DFT results

## La2NiO4 (P42/ncm)
derived from displacements and Berry phases for the dielectric response (r²SCAN+U) results
average frequency of the IR-active modes: 182 cm-1

## Ba2Si5N8 (Pmn21)
r²SCAN results
calculated density: 4.63 g/cm^3
decomposition energy ΔEd (compound minus competing phases): -18 meV atom⁻¹
atomisation energy per atom: 5.75 eV atom⁻¹

## LiGeTaO5 (P21/c)
r²SCAN+rVV10 results
heat of formation: -2.5 eV atom⁻¹

## Fe2Pd3 (Cmcm)
r²SCAN results
compression modulus: 172 GPa

## W2VLa2TlO12 (C2/c), temperature: 300
Boltzmann equation in PET-MAD, on a structure that the potential relaxed and DFT didn't results
κC/(κP + κC) at 300 K (phonon BTE, ML potential): 57.34 %
MLIP-BTE ratio of four-phonon to total scattering for heat-conducting modes at T = 300 K: 12.8 %
phonon MFP at 50% of cumulative κL at 300 K from the Boltzmann transport equation with an MLIP: 1.0 nm
a-axis lattice thermal conductivity at 300 K (BTE, machine-learned potential): 0.83 W/m·K
phononic thermal conductivity κph parallel to the crystallographic b axis at 300 K from the BTE with a machine learning potential (MLP): 0.72 W/m·K
c-axis κ_lat at 300 K from Boltzmann transport with a machine-learned force field: 0.82 W/m·K

## Zr4N3H (R3m)
r²SCAN results
compression modulus: 218 GPa

## Ni4NbP16 (C2/c)
r²SCAN+rVV10 results
modulus of elasticity in shear: 90 GPa
Young's modulus E: 222 GPa

## Pb9Cu4Se9S2 (C2/m)
Meep, on r²SCAN with the gap of HSE06 results
wire-grid extinction ratio (ER) at λ = 365 nm: 52.1 dB
wire-grid polarizer transmittance at 365 nm: 55 %

## Ga7Rh2Co2Cr2 (R-3m)
r²SCAN results
net magnetic moment μ: 0.0 μB/atom

## alpha-silver antimony sulfide (C2/c)
r²SCAN+rVV10 results
calculated density: 5.25 g/cm^3
decomposition energy ΔEd (compound minus competing phases): -4 meV atom⁻¹
atomisation energy per atom: 3.29 eV atom⁻¹
measured: density 5.26 g/cm³ (miargyrite)

## Bi2S3 (P21/m)
r²SCAN+D4 results
net magnetic moment μ: 0.0 μB/atom

## Ni2V2TeSeBr4 (P3m1)
r²SCAN results
net magnetic moment μ: 0.0 μB/atom

## MoAlGe (Fdd2)
revTPSS results
heat of formation: -0.3 eV atom⁻¹

## KSi2P3 (C2/c), temperature: 300
r²SCAN results
lattice contribution to the c-axis thermal conductivity at 300 K from Boltzmann transport theory at the r2SCAN level: 0.89 W/m·K

## Re2TaTi(0001) surface (R-3m)
r²SCAN results
workfunction: 4.0 eV

## ThTe2S(021) surface (Cmcm)
r²SCAN+rVV10 results
workfunction: 5.3 eV